Computed values

We ran r²SCAN shifted to the HSE06 gap on SnGa2Ba3O8 [P-3m1, trigonal] and found that its n∞ is 1.90, its high-frequency dielectric constant is 3.60, its real part of the complex refractive index at 589 nm is 1.93, its birefringence in the long-wavelength limit is 0.075, its optical anisotropy Δn (589 nm) is 0.080 and its constringence is 35.
When Sn2CaS5 [Pmmn, orthorhombic] is calculated with r²SCAN+rVV10 shifted to the HSE06 gap, the n∞ is 2.32, the high-frequency dielectric constant is 5.39, the real part of the complex refractive index at 589 nm is 2.50, the birefringence in the long-wavelength limit is 0.116, the optical anisotropy Δn (589 nm) is 0.125 and the energy at which direct absorption first reaches 1 per micrometre is 2.27 eV.
When Pa2Na2O5Cl2 [I4/mmm, tetragonal] is calculated with r²SCAN shifted to the HSE06 gap + spin-orbit coupling, the n∞ is 1.80, the high-frequency dielectric constant is 3.26, the real part of the complex refractive index at 589 nm is 1.84, the birefringence in the long-wavelength limit is 0.020, the optical anisotropy Δn (589 nm) is 0.021 and the constringence is 34.
When MoNpCdO6 [P42nm, tetragonal] is calculated with r²SCAN shifted to the HSE06 gap, the n∞ is 2.49, the high-frequency dielectric constant is 6.21, the real part of the complex refractive index at 589 nm is 3.13, the birefringence in the long-wavelength limit is 0.057, the optical anisotropy Δn (589 nm) is 0.163 and the energy at which direct absorption first reaches 1 per micrometre is 2.09 eV.
When AgGdPbS3 [C2/m, monoclinic] is calculated with r²SCAN shifted to the HSE06 gap, the n∞ is 2.83, the high-frequency dielectric constant is 8.03, the real part of the complex refractive index at 589 nm is 3.16, the birefringence in the long-wavelength limit is 0.165, the optical anisotropy Δn (589 nm) is 0.334 and the energy at which direct absorption first reaches 1 per micrometre is 2.30 eV.
When ReCaF6 [R-3, rhombohedral] is calculated with r²SCAN shifted to the HSE06 gap, the n∞ is 1.47, the high-frequency dielectric constant is 2.17, the real part of the complex refractive index at 589 nm is 1.48, the birefringence in the long-wavelength limit is 0.007, the optical anisotropy Δn (589 nm) is 0.007 and the constringence is 67.
We ran r²SCAN shifted to the HSE06 gap on AuCuCs2H6 [I4/mmm, tetragonal] and found that its n∞ is 2.01, its high-frequency dielectric constant is 4.04, its real part of the complex refractive index at 589 nm is 2.16, its birefringence in the long-wavelength limit is 0.276, its optical anisotropy Δn (589 nm) is 0.407 and its constringence is 7.4.
When SnMg3Br8 [R-3m, rhombohedral] is calculated with r²SCAN+rVV10 shifted to the HSE06 gap, the n∞ is 1.98, the high-frequency dielectric constant is 3.92, the real part of the complex refractive index at 589 nm is 2.05, the birefringence in the long-wavelength limit is 0.069, the optical anisotropy Δn (589 nm) is 0.079 and the constringence is 19.
We ran r²SCAN shifted to the HSE06 gap on Cu3As4O6F6 [Cm] and found that its n∞ is 1.89, its high-frequency dielectric constant is 3.55, its real part of the complex refractive index at 589 nm is 1.96, its birefringence in the long-wavelength limit is 0.075, its optical anisotropy Δn (589 nm) is 0.124 and its constringence is 13.
When EuCsAsS3 [P21/c, monoclinic] is calculated with r²SCAN+rVV10 shifted to the HSE06 gap, the n∞ is 2.25, the high-frequency dielectric constant is 5.05, the real part of the complex refractive index at 589 nm is 2.68, the birefringence in the long-wavelength limit is 0.057, the optical anisotropy Δn (589 nm) is 0.411 and the energy at which direct absorption first reaches 1 per micrometre is 2.10 eV.
When 2H-NbLiSe2 [P63/mmc, hexagonal] is calculated with r²SCAN shifted to the HSE06 gap, the n∞ is 3.50, the high-frequency dielectric constant is 12.2, the real part of the complex refractive index at 589 nm is 4.87, the birefringence in the long-wavelength limit is 0.771, the optical anisotropy Δn (589 nm) is 1.944 and the energy at which direct absorption first reaches 1 per micrometre is 1.66 eV.
We ran r²SCAN shifted to the HSE06 gap on Ag2BAsS4 [Pmn21, orthorhombic] and found that its n∞ is 2.96, its high-frequency dielectric constant is 8.75, its real part of the complex refractive index at 589 nm is 3.63, its birefringence in the long-wavelength limit is 0.757, its optical anisotropy Δn (589 nm) is 1.703 and its energy at which direct absorption first reaches 1 per micrometre is 2.05 eV.
We ran r²SCAN+U shifted to the HSE06 gap on CoCrO4·H2O [C2/c, monoclinic] and found that its n∞ is 2.13, its high-frequency dielectric constant is 4.55, its real part of the complex refractive index at 589 nm is 2.29, its birefringence in the long-wavelength limit is 0.193, its optical anisotropy Δn (589 nm) is 0.238 and its constringence is 7.9.
We ran r²SCAN+U shifted to the HSE06 gap on TiMg30CaO32 [P4/mmm, tetragonal] and found that its n∞ is 1.74, its high-frequency dielectric constant is 3.01, its real part of the complex refractive index at 589 nm is 1.76, its birefringence in the long-wavelength limit is 0.000, its optical anisotropy Δn (589 nm) is 0.000 and its energy at which direct absorption first reaches 1 per micrometre is 5.85 eV.
When CsI2 [I4/mmm] is calculated with r²SCAN+rVV10 shifted to the HSE06 gap, the n∞ is 2.34, the high-frequency dielectric constant is 5.45, the birefringence in the long-wavelength limit is 1.460, the optical anisotropy Δn (589 nm) is 4.618, the energy at which direct absorption first reaches 1 per micrometre is 2.14 eV and the calculated blueshift of the absorption onset from the bandgap is 0.03 eV.
We ran r²SCAN+rVV10 shifted to the HSE06 gap on Hg2KSeBr8 [P-1, triclinic] and found that its n∞ is 2.28, its high-frequency dielectric constant is 5.18, its real part of the complex refractive index at 589 nm is 2.61, its birefringence in the long-wavelength limit is 0.195, its optical anisotropy Δn (589 nm) is 0.126 and its energy at which direct absorption first reaches 1 per micrometre is 1.41 eV.
When VInMgO4 [P4122, tetragonal] is calculated with r²SCAN+U shifted to the HSE06 gap, the n∞ is 1.99, the high-frequency dielectric constant is 3.96, the real part of the complex refractive index at 589 nm is 2.06, the birefringence in the long-wavelength limit is 0.061, the optical anisotropy Δn (589 nm) is 0.072 and the energy at which direct absorption first reaches 1 per micrometre is 2.87 eV.
When NiSrC2 [Amm2, orthorhombic] is calculated with r²SCAN shifted to the HSE06 gap, the n∞ is 3.18, the high-frequency dielectric constant is 10.1, the real part of the complex refractive index at 589 nm is 4.61, the birefringence in the long-wavelength limit is 0.686, the optical anisotropy Δn (589 nm) is 0.984 and the energy at which direct absorption first reaches 1 per micrometre is 1.21 eV.
We ran r²SCAN shifted to the HSE06 gap on CaP3O9 [C2221, orthorhombic] and found that its n∞ is 2.39, its high-frequency dielectric constant is 5.73, its real part of the complex refractive index at 589 nm is 1.23, its birefringence in the long-wavelength limit is 1.673, its optical anisotropy Δn (589 nm) is 1.630 and its energy at which direct absorption first reaches 1 per micrometre is 0.90 eV.
When Fe2NbV3P6O24 [P1, triclinic] is calculated with r²SCAN+U shifted to the HSE06 gap, the n∞ is 1.80, the high-frequency dielectric constant is 3.25, the real part of the complex refractive index at 589 nm is 1.86, the birefringence in the long-wavelength limit is 0.079, the optical anisotropy Δn (589 nm) is 0.111 and the energy at which direct absorption first reaches 1 per micrometre is 2.62 eV.
When NiCu2AsO6 [C2/c, monoclinic] is calculated with r²SCAN+U shifted to the HSE06 gap, the n∞ is 2.53, the high-frequency dielectric constant is 6.38, the real part of the complex refractive index at 589 nm is 2.91, the birefringence in the long-wavelength limit is 0.268, the optical anisotropy Δn (589 nm) is 0.463 and the energy at which direct absorption first reaches 1 per micrometre is 2.45 eV.
When V2ZnMgO6 [Cm, monoclinic] is calculated with r²SCAN+U shifted to the HSE06 gap, the n∞ is 1.89, the high-frequency dielectric constant is 3.58, the real part of the complex refractive index at 589 nm is 1.94, the birefringence in the long-wavelength limit is 0.148, the optical anisotropy Δn (589 nm) is 0.154 and the constringence is 25.
When Fr3NaO8 [I-42m, tetragonal] is calculated with r²SCAN shifted to the HSE06 gap, the n∞ is 1.57, the high-frequency dielectric constant is 2.46, the real part of the complex refractive index at 589 nm is 1.61, the birefringence in the long-wavelength limit is 0.036, the optical anisotropy Δn (589 nm) is 0.036 and the energy at which direct absorption first reaches 1 per micrometre is 2.55 eV.
When K2LiCoCl6 [P-3m1] is calculated with r²SCAN+U+rVV10 shifted to the HSE06 gap, the n∞ is 1.82, the high-frequency dielectric constant is 3.30, the real part of the complex refractive index at 589 nm is 1.88, the birefringence in the long-wavelength limit is 0.009, the optical anisotropy Δn (589 nm) is 0.016 and the constringence is 16.
We ran r²SCAN shifted to the HSE06 gap on RhRb2F8 [C2/m, monoclinic] and found that its n∞ is 1.57, its high-frequency dielectric constant is 2.45, its real part of the complex refractive index at 589 nm is 1.62, its birefringence in the long-wavelength limit is 0.120, its optical anisotropy Δn (589 nm) is 0.140 and its energy at which direct absorption first reaches 1 per micrometre is 2.35 eV.
When K2ZnF4 (dipotassium tetrafluorozincate) [I4/mmm, tetragonal] is calculated with r²SCAN shifted to the HSE06 gap, the n∞ is 1.43, the high-frequency dielectric constant is 2.05, the real part of the complex refractive index at 589 nm is 1.44, the birefringence in the long-wavelength limit is 0.000, the optical anisotropy Δn (589 nm) is 0.000 and the constringence is 99.
We ran r²SCAN shifted to the HSE06 gap on NpY2K2O6 [C2/m, monoclinic] and found that its n∞ is 1.76, its high-frequency dielectric constant is 3.09, its real part of the complex refractive index at 589 nm is 1.78, its birefringence in the long-wavelength limit is 0.117, its optical anisotropy Δn (589 nm) is 0.126 and its constringence is 44.
When MgBa2Se3 [Pnma, orthorhombic] is calculated with r²SCAN+rVV10 shifted to the HSE06 gap, the n∞ is 2.24, the high-frequency dielectric constant is 5.03, the real part of the complex refractive index at 589 nm is 2.36, the birefringence in the long-wavelength limit is 0.003, the optical anisotropy Δn (589 nm) is 0.001 and the constringence is 15.
When WZr3N6 [Cmc21, orthorhombic] is calculated with r²SCAN shifted to the HSE06 gap, the n∞ is 2.86, the high-frequency dielectric constant is 8.20, the real part of the complex refractive index at 589 nm is 3.07, the birefringence in the long-wavelength limit is 0.156, the optical anisotropy Δn (589 nm) is 0.203 and the constringence is 11.
When Sr2N2Cl [C2/c] is calculated with r²SCAN shifted to the HSE06 gap, the n∞ is 2.76, the high-frequency dielectric constant is 7.63, the birefringence in the long-wavelength limit is 1.414, the optical anisotropy Δn (589 nm) is 0.423, the energy at which direct absorption first reaches 1 per micrometre is 1.22 eV and the calculated blueshift of the absorption onset from the bandgap is 0.20 eV.
When C7H7BO3 [Cc, monoclinic] is calculated with r²SCAN+rVV10 shifted to the HSE06 gap, the n∞ is 1.81, the high-frequency dielectric constant is 3.27, the real part of the complex refractive index at 589 nm is 1.88, the birefringence in the long-wavelength limit is 0.498, the optical anisotropy Δn (589 nm) is 0.593 and the constringence is 14.
When ThSrRb2O4 [P2/m, monoclinic] is calculated with r²SCAN shifted to the HSE06 gap, the n∞ is 1.80, the high-frequency dielectric constant is 3.25, the real part of the complex refractive index at 589 nm is 1.83, the birefringence in the long-wavelength limit is 0.068, the optical anisotropy Δn (589 nm) is 0.073 and the constringence is 39.